Task: estimate the r²SCAN result for orthorhombic MgZn$_{2}$S$_{2}$Se [#44].
Answer: mean electron effective mass 0.20 m_e